- delafossite CuRhO2 (space group R-3m), +1.5% shear strain between [0001] and [1-100]: PBEsol (remark: without LO-TO splitting) ω_max(Γ) 688 cm⁻¹